Computed values

bare Cu2O(111), ordered monolayer of the amine C10H6F17N (R-NH2 → RNH2*, R = 1H,1H,2H,2H-perfluorodecyl) / r²SCAN+rVV10 on rev-vdW-DF2 geometries (remark: this kind of calculation missed its lab check; a non-stoichiometric surface may be more stable; at one density or more, includes a rearrangement of the surface; at one density or more, the reference surface relaxed to a lower form) / molecular areal density of lowest energy per molecule (candidates 1.61, 2.15 and 3.23): 1.61 molecules/nm²
gaseous GeMe3(NCO), name: (isocyanato)trimethylgermane / ωB97X-D3(BJ) / Hirshfeld charge on Ge: 0.49 e / Hirshfeld charge q(CH3) of each methyl ligand: -0.06 e / Hirshfeld charge on the isocyanato ligand: -0.30 e
bare NiSi(010), in the setting Pnma, whose b is the shortest axis, surface Si atom (bonded to H, 4 Ni and Si; 0.1 Å above the adsorbate-free surface's top heavy atom) beside reacted HBr (split into Br (on Si) and H (on Si)), coverage 0.89 per nm² / r²SCAN on r²SCAN+rVV10 geometries (remark: the thin slab distorts; the surface is metastable, as it has a lower form; other products may be lower) / Q_Bader of Si (ground state): 0.86 e / Bader charge of Si with the core hole (hole charge included): -0.06 e
decomposition of surface-bound CH2NH2 to surface-bound CH2NH and hydrogen adatom on Mo(321) / RPBE//rev-vdW-DF2 / activation barrier relative to the adsorbed reactant: 1.26 eV
polar orthorhombic (Pca21) ZrO2 with Be on 3.12% of the cation sites and compensating vacancies on 1.56% of the O sites, (111) film at -2% biaxial strain, one quasi-random Zr31BeO63 cell, single domain, axis 1 the long one and 3 along the polarization as counted from fluorite / r²SCAN+rVV10 (remark: not checked against measurements) / C44: 86 GPa / C55: 94 GPa / C66: 124 GPa
diffusion of the Si self-interstitial along the coincidence interface of tetragonal WSi2(110) with Ti-terminated TiN(111), matched at 4:9 surface cells, rotated by 0.2°, TiN strained by 1.2% and 0.4% / RPBE (remark: the same calculation in r2SCAN missed its lab check; an idealized interface) / migration activation energy Ea,m parallel to [-111]: 0.90 eV / migration energy in the plane, orthogonal to [-111]: 0.90 eV / lowest activation energy for migration along the boundary minus that in the bulk: 0.49 eV / migration barrier in the easiest direction minus the bulk's, plus the segregation energy: -2.39 eV
gas-phase dissociative electron attachment e⁻ + ZnMe(NEt2) → Zn(NEt2) + CH3⁻ / B2GP-PLYP-D3(BJ)//ωB97X-D3(BJ) (remark: not checked against measurements) / thermochemical onset at 0 K: 3.26 eV
Ca2Rh5B4 in Fmmm, r2SCAN structure, axes a < b < c / r²SCAN / specific Sharvin conductance, (001) plane: 0.426 ×10¹⁵ S/m² / specific Sharvin conductance, (100) plane: 0.414 ×10¹⁵ S/m² / specific Sharvin conductance, (010) plane: 0.376 ×10¹⁵ S/m² / specific Sharvin conductance, (110) plane: 0.413 ×10¹⁵ S/m² / specific Sharvin conductance, (101) plane: 0.418 ×10¹⁵ S/m² / specific Sharvin conductance, (011) plane: 0.422 ×10¹⁵ S/m²
loss of F⁻ from gaseous MoO2F2⁻ to give MoO2F / ωB97M-V//ωB97X-D3(BJ) (remark: not checked against measurements) / D(0 K): 4.41 eV
silicon, pair made of substitutional Te and a N interstitial defect, charge +1, Cs symmetry, local vibrational mode: the highest of 3 / r²SCAN / fraction of the mode's kinetic energy localized on the defect's N atom: 0.81 / fractional contribution to the mode kinetic energy from a Si neighbour 1.71 Å away from the N of the defect: 0.08 / fractional contribution to the mode kinetic energy from a Si neighbour 1.74 Å away from the N of the defect: 0.07 / fractional contribution to the mode kinetic energy from a Si neighbour 1.76 Å away from the N of the defect: 0.04 / angle between ⟨111⟩ and the displacement of the defect N atom: 9 deg
amorphous InGaZnO4 of low density (4.75 g/cm³), Ga atom (bonded to 4 O; 3.62 Å from the defect) at an O vacancy (charge +2; the missing O was bonded to 2 In and 2 Zn; nearest metals Zn at 1.9 Å, Zn at 2.3 Å, In at 2.3 Å, In at 3.0 Å and Zn at 3.3 Å) / HSE06 on r²SCAN geometries (remark: such values missed their lab check; a learned potential made the glass; the structure isn't a minimum in HSE06; includes a lasting rearrangement of the glass) / gallium-71 quadrupolar coupling C_Q: 28.0 MHz
bare Ru(0001), reaction HfCp(NMe2)3 → Hf(C5H5)(NMe2)2* + NMe2* (HfCp(NMe2)3 = (cyclopentadienyl)tris(dimethylamido)hafnium) at a full inhibitor layer of N,N-dimethylaniline (bound by PhNMe2 → C8H10N* + ½ H2; 1.9 per nm²), 1.57 nm² cell, gas at 10 Pa / transition-state theory on r²SCAN+rVV10 (remark: not checked against measurements; from a constrained structure, not a true saddle; the final products' energy is unknown; the inhibitors move aside, over an unknown barrier; with estimated vibrations) / lg(r_net / s⁻¹) per site, competing pathways excluded, T = 150 °C: -31.7 / lg(r_net / s⁻¹) per site, competing pathways excluded, T = 250 °C: -27.0 / lg(r_net / s⁻¹) per site, competing pathways excluded, T = 350 °C: -23.7